Calculated properties

oxygen vacancy in amorphous indium–tungsten–zinc oxide (In:W:Zn atomic ratio 3:1:2); HISS (remark: a learned potential made the glass; not checked against measurements; single trapped electrons weren't searched, and may be lower in hybrids; at some sites another trap is over 1 eV lower); standard deviation over sites of the transition level (+2/0, with both charges kept at one site) 0.39 eV
gas-phase dissociative electron attachment e⁻ + SeMe(OSiMe3) → Se(OSiMe3) + CH3⁻; B2GP-PLYP-D3(BJ)//ωB97X-D3(BJ) (remark: not checked against measurements); thermochemical threshold energy at 0 K 2.53 eV
bare monoclinic HfO2(-111), N atom (in C8H24N4Ta; bonded to 2 C and Ta, and to Hf of the surface; one of 2 alike) of the adsorbed product of the step Ta(NMe2)5 → Ta(NMe2)4* + NMe2*, coverage 0.76 per nm²; r2SCAN ΔSCF on r2SCAN+rVV10 geometries (remark: its lab check passed, but had no case like this; the product may have lower forms); core-level N 1s binding energy (from the vacuum level of the adsorbate-free surface, calibrated to one measured line) 403.48 eV
gaseous Ir(hfac)(cod), name: (1,5-cyclooctadiene)(hexafluoroacetylacetonato)iridium; G0W0@ωB97X-D3(BJ)//ωB97X-D3(BJ) (remark: not checked against measurements); binding energy of occupied level 7 (counted from the highest, with levels of like energy grouped) 11.5 eV; binding energy of occupied level 8 (counted from the highest, with levels of like energy grouped) 11.7 eV; binding energy of occupied level 9 (counted from the highest, with levels of like energy grouped) 12.5 eV; binding energy of occupied level 10 (counted from the highest, with levels of like energy grouped) 12.6 eV; binding energy of occupied level 11 (counted from the highest, with levels of like energy grouped) 12.9 eV; binding energy of occupied level 12 (counted from the highest, with levels of like energy grouped) 12.9 eV
Ru$_2$Al$_3$ (space group I4/mmm), self-supporting film (orientation (101), thickness 0.36 nm), 6 atomic planes, both surfaces truncated at the Al plane 0.58 Å above the next Al plane; PBEsol on rescaled r2SCAN geometries (remark: partly reconstructed from the ideal cut); density of states at the Fermi level 0.388 states/(eV atom)
a 6-atom Re cluster on Cu(111), lowest form found, unreacted with the surface; RPBE (remark: the same calculation in r2SCAN+rVV10 missed its lab check; a larger cell may hold a lower, longer shape); binding energy per atom against isolated adatoms (positive if bound) 2.55 eV; energy to detach one atom as an isolated adatom 3.01 eV; energy per atom relative to the bulk metal 2.21 eV; binding energy per atom against free atoms (positive if bound) 4.83 eV; energy to split into adsorbed clusters of 4 and 2 atoms 3.09 eV; energy to split into adsorbed clusters of 3 and 3 atoms 3.75 eV
amorphous Ga$_2$O$_3$ (a-Ga$_2$O$_3$), O atom (bonded to 2 Ga; 2.77 Å from the defect) at an O vacancy holding one H (charge +1; as H on metal; the missing O was bonded to 3 Ga; nearest metals Ga at 1.9 Å, Ga at 2.0 Å, Ga at 2.4 Å, Ga at 2.8 Å and Ga at 3.6 Å); r2SCAN meta-GGA (remark: not checked against measurements; a learned potential made the glass; without the cell's charged background, about 0.2 eV higher per unit of positive charge; with the core hole its sign may differ); initial-state O 1s binding-energy shift (relative to its element's mean in the defect-free film) -0.67 eV; initial-state O 1s binding-energy shift (relative to the same atom without the defect) 0.08 eV
alpha-GeSe (space group Pnma), Ce on Ge's site; r2SCAN+rVV10; distance from the Ce atom to its nearest neighbour, Se (charge +1) 2.96 Å; displacement of the Ce atom from the lattice site (charge +1) 0.64 Å
Ge(110) with one F on each top Ge atom, etch step H(g) → H (on its neighbour Ge), with the surface's Ge-Ge parted (the first reaction of H• near the Ge-Ge chain bond of (*Ge)(*GeF)2GeF), in-plane supercell area: 1.36 nm2; HSE06-D3(BJ)//r2SCAN+rVV10 with a ωB97M-V cluster correction (remark: not checked against measurements); reaction energy (from the separated reactants to the product) -1.32 eV
InP (space group F-43m) doped with 6.1×10²⁰ cm⁻³ Ca occupying 3.12% of the In sublattice, periodically arranged neutral impurities, cell dimensions from r2SCAN+rVV10 for the undoped crystal, no spin-orbit interaction; LAK on r2SCAN geometries (remark: not checked against measurements); calculated band gap of the undoped host 1.599 eV
Cl/GaN(10-10) (single adatom, bare surface); HSE06//r2SCAN+rVV10 (remark: the same calculation in r2SCAN+rVV10 missed its lab check on barriers); hopping diffusion barrier in the second easiest direction 1.606 eV
Bi adatom at a close-packed Ni(100) step; r2SCAN+rVV10; energy at the step's foot relative to the terrace -0.219 eV
α-cristobalite SiO$_2$ (101) slab, NH$_2$ coverage 4.9 nm⁻², etch step (*O)3Si(NH2) + HCl(g) → (*O)2SiCl(NH2) + *OH (HCl breaking the Si-O back bond), lateral cell size: 1.63 nm²; HSE06-D3(BJ)//r2SCAN+rVV10 with a CCSD(T) cluster correction (remark: not checked against measurements; the surface is metastable, as it has a lower form); reaction energy (from the separated reactants to the product) 0.88 eV
NH$_2$ on the (211) surface of iridium precovered with 12.8 fluorine atoms per nm², periodic surface cell of 1.09 square nanometres; rev-vdW-DF2 (remark: the layer rearranges into a higher form than its reference, and a lower one may exist); shortest bond from adsorbate N to surface Ir 2.02 Å; longest N-H bond length within the adsorbate 1.05 Å
the aqueous cleavage of the Hf-N bond of Hf(NH2)3-NHHf(NH2)3 (a cluster model of a nitrogen-rich nitride of Hf) by F⁻, 3 further explicit waters, etchant at 1 mol/L, a path on which the metal first binds the new group; r2SCAN-D4/SMD//B3LYP-D4 (remark: this method missed its lab check; the change with temperature is unreliable; another path, with a much lower barrier, may be taken instead; the metal has fewer neighbors than in many solids, so may react far more easily than its film; the metal may hold too few waters; ωB97M-V's barriers on metals are below measured ones; forms with a further bridge, which can be much lower, were left out); log10 of the Eyring rate per bond in s⁻¹ (80 °C, 1 mol/L of etchant) 5.3
InAl$_3$P$_4$ (space group P-43m), Mn-on-Al substitution, atomically ordered alloy, each species in equilibrium with its pure elemental phase; r2SCAN with HSE06 band edges (remark: not checked against measurements); formation energy with Fermi level in mid gap 1.04 eV; most stable charge with Fermi level in mid gap -1 e
gas-phase silylation reaction RuCl4 + SiH2Cl2 → Ru(SiHCl2)Cl3 + HCl; ωB97M-V on a saddle from the learned potential OrbMol-v2 (remark: not checked against measurements; DFT didn't confirm this saddle; a ground state's spin is unsure); transition-state electronic energy relative to the separated reactants (triplet path) 26.1 kJ/mol
initially bare α-Al2O3(0001), after replacing 10.2 O per nm² by S, reaction O(surface) + 1/2 S2(g) → S(surface) + 1/2 O2(g), in-plane supercell area: 1.37 nm2; rev-vdW-DF2//r2SCAN+rVV10 (remark: not checked against measurements; a rebuilt layer, which a real surface needn't reach); mean reaction energy (from zero up to this coverage) 2.38 eV
a-In–Ga–Zn–O with cation ratio In:Ga:Zn = 1:2:1, O atom (bonded to 2 Ga and 2 Zn; 2.50 Å from the defect) at an O vacancy (charge 0; the missing O was bonded to 2 Ga and 1 Zn; nearest metals Zn at 1.6 Å, Ga at 1.7 Å, Ga at 2.3 Å, Ga at 2.8 Å and Zn at 3.7 Å); r2SCAN meta-GGA (remark: such values missed their lab check; a learned potential made the glass); quadrupole coupling C_Q of ¹⁷O -4.38 MHz; field-gradient asymmetry η 0.68
the reaction Ru(CH2CHCHCH2)(PhEt)* → Ru(PhEt)* + CH2CHCHCH2* on Ru(0001) precovered with 5.0 O per nm², 1.59 nm² cell, PhEt: ethylbenzene; rev-vdW-DF2 (remark: this method missed its lab check on clean surfaces' barriers; a pose with a barely broken bond is lower; an adsorbed state may be short-lived; the barrier may be far too high, as the path may not begin at the reactant's lowest pose; DFT didn't follow the whole path); activation barrier from the adsorbed reactant 1.14 eV
the reaction HfH(NH2)Cl* → Hf(NH2)Cl* + H* on Hf/N-terminated HfN(100); rev-vdW-DF2; Hf-H distance in the transition state (breaking bond) 3.36 Å; magnitude of the transition state's imaginary frequency (rigid slab) 322 cm-1; net Bader charge on the adsorbate in the transition state -0.76 e; zero-point correction to the forward barrier -0.06 eV
amorphous Ga-Zn-O with Ga:Zn = 1:2, O atom (bonded to 2 Ga and 1 Zn; 2.57 Å from the defect) at interstitial H (charge -1; as H on metal; nearest metals Zn at 1.7 Å, Zn at 1.7 Å, Zn at 2.6 Å, Ga at 2.7 Å and Zn at 2.7 Å); LAK on r2SCAN geometries (remark: such values missed their lab check; a learned potential made the glass; usually not the lowest form at this charge); quadrupole coupling C_Q of ¹⁷O 5.54 MHz
crystalline silicon (Fd-3m) with 7.7×10²⁰ cm⁻³ of manganese impurities occupying 1.56% of the lattice sites, periodic dopant array, charge state q = 0, cell fixed to the undoped r2SCAN lattice, local symmetry -43m, no SOC; HSE06 on r2SCAN geometries (remark: not checked against measurements; the valence band edge is ill-defined); calculated mean energy of the second-lowest majority-spin impurity band in the gap (above the valence band edge) 0.70 eV; calculated bottom of the second-lowest majority-spin impurity band in the gap (above the valence band edge) 0.50 eV; calculated top of the second-lowest majority-spin impurity band in the gap (above the valence band edge) 0.88 eV; filling of the second-lowest majority-spin impurity band in the gap 0.0 %; share on Mn of the second-lowest majority-spin impurity band in the gap 21 %; share on Mn's neighbors of the second-lowest majority-spin impurity band in the gap 30 %
the aqueous oxidation of the Ge-Ge bond of Ge(OGeH3)(GeH3)2-GeH3 (a cluster model of germanium under its native oxide) by H2O2, 3 further explicit waters, etchant at 1 mol/L, one-step oxidation; ωB97M-V/SMD//B3LYP-D4 (remark: this method missed its lab check); Gibbs energy of the reactant complex relative to the separated reactants (25 °C) 17.9 kJ/mol; Gibbs energy of the transition state relative to the separated reactants (2 Ge-O bonds form, Ge-Ge breaks and O-O breaks, 25 °C) 148.4 kJ/mol; Gibbs energy of the product complex relative to the separated reactants (25 °C) -352.0 kJ/mol